Task: estimate the PBE+U result for GaCoCsF$_{6}$ (Imma).
Answer: net magnetic moment μ 0.0 μB per atom